Simulation summary

According to r2SCAN meta-GGA, CoGaAl (Pnma, No. 62) has a shear modulus of 69 GPa and a Young's modulus of 172 GPa.

At the r2SCAN meta-GGA level, SrSc2Zr2Sb2S (I4/mmm) shows a shear modulus of 39 GPa and a Young's modulus of 100 GPa.

According to r2SCAN meta-GGA, Zn4B6O12Se (I-43m, No. 217) has a shear modulus of 89 GPa and a Young's modulus of 231 GPa.

According to r2SCAN meta-GGA, BeAl2SiO6 (P-1, No. 2) has a shear modulus of 139 GPa and a Young's modulus of 342 GPa.

At the r2SCAN meta-GGA level, ScHf2N (P-3m1, No. 164) shows a shear modulus of 81 GPa and a Young's modulus of 203 GPa.

According to r2SCAN+rVV10, NaSc12Zr9S24 (P-62m, No. 189) has a shear modulus of 40 GPa and a Young's modulus of 102 GPa.

At the GGA-PBEsol level, AgAsSe2 (P-1, No. 2) shows a shear modulus of 11 GPa and a Young's modulus of 28 GPa.

According to r2SCAN meta-GGA, Na2CaSi3B3 (P63/mcm) has a shear modulus of 68 GPa and a Young's modulus of 160 GPa.

According to r2SCAN+D4, bismuth copper oxysulfide (P4/nmm, No. 129) has a shear modulus of 40 GPa and a Young's modulus of 106 GPa.

At the r2SCAN+rVV10 level, CaHfTeO6 (P312, No. 149) shows a shear modulus of 54 GPa and a Young's modulus of 140 GPa.

According to r2SCAN meta-GGA, TiTaFeCoAs2 (Pmn21) has a shear modulus of 104 GPa and a Young's modulus of 265 GPa.

According to r2SCAN meta-GGA, Cu3Ta4O12 (Im-3, No. 204) has a shear modulus of 100 GPa and a Young's modulus of 262 GPa.

At the r2SCAN+rVV10 level, Co2Sn3Te3 (R-3, No. 148) shows a shear modulus of 58 GPa and a Young's modulus of 141 GPa.

At the r2SCAN meta-GGA level, YCr4Ga8 (I4/mmm, No. 139) shows a shear modulus of 54 GPa and a Young's modulus of 133 GPa.

At the r2SCAN meta-GGA level, HfAu2 (I4/mmm) (no spin) shows a shear modulus of 33.5 GPa and a Young's modulus of 94.4 GPa.

At the r2SCAN meta-GGA level, KTbS2 (R-3m, No. 166) shows a shear modulus of 31 GPa and a Young's modulus of 76 GPa.

According to r2SCAN meta-GGA, Na4GaVN4 (P21212) has a shear modulus of 37 GPa and a Young's modulus of 95 GPa.

At the r2SCAN meta-GGA level, Sc2GaTe (P63/mmc) shows a shear modulus of 35 GPa and a Young's modulus of 89 GPa.

At the r2SCAN meta-GGA level, Nb4MoSi3 (I4/mcm, No. 140) shows a shear modulus of 117 GPa and a Young's modulus of 296 GPa.

According to r2SCAN meta-GGA, Pt8Ga (I4/mmm, No. 139) has a shear modulus of 65 GPa and a Young's modulus of 180 GPa.

According to r2SCAN+rVV10, KNa2Te (R3m, No. 160) has a shear modulus of 5 GPa and a Young's modulus of 13 GPa.

According to r2SCAN+rVV10, lutetium(III) telluride (C2/m, No. 12) has a shear modulus of 19 GPa and a Young's modulus of 47 GPa.

At the r2SCAN meta-GGA level, SrAl4O6 (P-31c) shows a shear modulus of 94 GPa and a Young's modulus of 231 GPa.

At the r2SCAN meta-GGA level, Ta5C4N (I4/m, No. 87) shows a shear modulus of 211 GPa and a Young's modulus of 522 GPa.

According to r2SCAN meta-GGA, NiCu3Al8 (Pm-3m, No. 221) has a shear modulus of 59 GPa and a Young's modulus of 150 GPa.

According to r2SCAN meta-GGA, Zr3C2Bi2 (R-3m, No. 166) has a shear modulus of 34 GPa and a Young's modulus of 86 GPa.

At the r2SCAN+rVV10 level, MgZnSbN3 (Cmc2_1, No. 36) shows a shear modulus of 66 GPa and a Young's modulus of 172 GPa.

According to r2SCAN meta-GGA, NiPd11Zn4 (P-42m) has a shear modulus of 40 GPa and a Young's modulus of 111 GPa.

At the r2SCAN+rVV10 level, KSc2AsS2 (P-3m1, No. 164) shows a shear modulus of 43 GPa and a Young's modulus of 105 GPa.

According to r2SCAN+U, Ba2CuWO6 (I4/mmm, No. 139) has a shear modulus of 64 GPa and a Young's modulus of 166 GPa.

According to r2SCAN+rVV10, InAlSe2 (I4/mcm, No. 140) has a shear modulus of 27 GPa and a Young's modulus of 65 GPa.

According to r2SCAN meta-GGA, MgScReN4 (Imma, No. 74) has a shear modulus of 102 GPa and a Young's modulus of 257 GPa.